In-Ga-Zn oxide (amorphous, 2:1:3 metal atomic ratio), O atom (bonded to 1 In and 2 Zn; to 1 In and 3 Zn without the defect; 3.08 Å from the defect) at an O vacancy (charge 0; the missing O was bonded to 2 In and 2 Zn; nearest metals In at 1.3 Å, Zn at 2.1 Å, In at 2.4 Å, Zn at 3.1 Å and Zn at 3.1 Å)
functional: LAK on r2SCAN geometries
remark: such values missed their lab check; a learned potential made the glass
quadrupole coupling C_Q of ¹⁷O: 4.48 MHz

non-crystalline In-Zn oxide of metal composition In:Zn = 2:1, O atom (bonded to 3 In and 1 Zn; 3.34 Å from the defect) at interstitial H (charge -1; as a hydroxyl; nearest metals Zn at 2.4 Å, In at 2.5 Å, Zn at 2.6 Å, In at 2.8 Å and In at 3.1 Å)
functional: LAK on r2SCAN geometries
remark: such values missed their lab check; a learned potential made the glass; metals trap two of the electrons, and in HSE06 such forms are almost never as stable as charge +1; includes a lasting rearrangement of the glass
quadrupole coupling C_Q of ¹⁷O: -1.99 MHz

non-crystalline In-Ga oxide of metal composition In:Ga = 1:5, O atom (bonded to 3 Ga at 1.87 to 1.91 Å), defect-free, quenched sample 7
functional: r2SCAN with semicore states
remark: such values missed their lab check; a learned potential made the glass
quadrupole coupling C_Q of ¹⁷O: 5.07 MHz

non-crystalline Ga-Zn oxide of metal composition Ga:Zn = 1:2, O atom (bonded to 4 Zn; 3.33 Å from the defect) at an O vacancy (charge 0; the missing O was bonded to 1 Ga and 3 Zn; nearest metals Ga at 1.4 Å, Zn at 1.6 Å, Zn at 2.2 Å, Zn at 2.3 Å and Zn at 3.2 Å)
functional: LAK on r2SCAN geometries
remark: such values missed their lab check; a learned potential made the glass; the sign means little, as η is near 1
quadrupole coupling C_Q of ¹⁷O: -1.77 MHz

non-crystalline Ga-Zn oxide of metal composition Ga:Zn = 1:1, O atom (bonded to 3 Ga at 1.86 to 1.90 Å) (the higher in coupling of 2 such), defect-free, quenched sample 3
functional: r2SCAN with semicore states
remark: such values missed their lab check; a learned potential made the glass
quadrupole coupling C_Q of ¹⁷O: 6.33 MHz

In-Ga-Zn oxide (amorphous, 3:1:2 metal atomic ratio), O atom (bonded to 2 In, 1 Ga and 1 Zn; 2.30 Å from the defect) at interstitial H (charge -1; as a hydroxyl; nearest metals Ga at 2.3 Å, In at 2.6 Å, In at 2.8 Å, In at 2.8 Å and Ga at 3.0 Å)
functional: r²SCAN
remark: such values missed their lab check; a learned potential made the glass; it may ionize in a larger cell; metals trap two of the electrons, and in HSE06 such forms are almost never as stable as charge +1
quadrupole coupling C_Q of ¹⁷O: 2.54 MHz
field-gradient asymmetry η: 0.42

non-crystalline In-Zn oxide of metal composition In:Zn = 5:1, O atom (neighbours In at 2.11 Å (which has 5 O), In at 2.12 Å (5 O), In at 2.23 Å (6 O), In at 2.27 Å (6 O); 3.8 Å from the defect) at an O vacancy (charge +2; the missing O was bonded to 3 In; nearest metals In at 1.9 Å, In at 2.1 Å, In at 3.0 Å, In at 3.6 Å and In at 3.7 Å)
functional: LAK on r2SCAN geometries
remark: such values missed their lab check; a learned potential made the glass; includes a lasting rearrangement of the glass
quadrupole coupling C_Q of ¹⁷O: 3.84 MHz
field-gradient asymmetry η: 0.62

amorphous In-Ga-Zn oxide (In:Ga:Zn = 2:3:1), O atom (of a hydroxyl; neighbours Ga at 1.88 Å (which has 4 O), Ga at 1.95 Å (5 O); H at 1.011 Å; 1.01 Å from the defect) at interstitial H (charge +1; as a hydroxyl; nearest metals Ga at 2.3 Å, Ga at 2.5 Å, Ga at 2.5 Å, Ga at 2.9 Å and Zn at 3.0 Å)
functional: LAK on r2SCAN geometries
remark: such values missed their lab check; a learned potential made the glass; includes a lasting rearrangement of the glass
quadrupole coupling C_Q of ¹⁷O: 5.73 MHz
field-gradient asymmetry η: 0.29